When a 4-layer stack of GaS in AbbA BccB CbbC AccA stacking (sites lettered from the bottom, anions in capitals) is calculated with r2SCAN+rVV10, the spacing between the facing atomic planes of layers 1 and 2 (from the bottom) is 3.185 Å, the spacing between the facing atomic planes of layers 2 and 3 (from the bottom) is 3.203 Å and the spacing between the facing atomic planes of layers 3 and 4 (from the bottom) is 3.185 Å.
We ran optB86b-vdW on 4L GaSe (AbbA/BccB/AbbA/BaaB) (stacking sequence read from the bottom up, capital letters denote anions) (remark: not checked against measurements; sensitive to the choice of valence shells) and found that its spacing between the facing atomic planes of layers 1 and 2 (from the bottom) is 3.211 Å, its spacing between the facing atomic planes of layers 2 and 3 (from the bottom) is 3.205 Å and its spacing between the facing atomic planes of layers 3 and 4 (from the bottom) is 3.242 Å.
When a 4-layer stack of MoSi2N4 in AbBcBbA BcCaCcB CaAbAaC BcCaCcB stacking (stacking sequence read from the bottom up, capital letters denote anions) is calculated with r2SCAN+rVV10, the spacing between the facing atomic planes of layers 1 and 2 (from the bottom) is 2.991 Å, the spacing between the facing atomic planes of layers 2 and 3 (from the bottom) is 2.988 Å and the spacing between the facing atomic planes of layers 3 and 4 (from the bottom) is 2.991 Å.
We ran optB86b-vdW on a stack of α-In2Se3 (fourfold side up), α-In2Se3 (fourfold side down) and α-In2Se3 (fourfold side down) (bottom to top) in AcBbA CaAbC BcCaB stacking (sites lettered from the bottom, anions in capitals) (remark: not checked against measurements; rough, as the gap is nearly or fully closed; sensitive to the choice of valence shells) and found that its spacing between the facing atomic planes of layers 1 and 2 (from the bottom) is 3.021 Å and its spacing between the facing atomic planes of layers 2 and 3 (from the bottom) is 3.042 Å.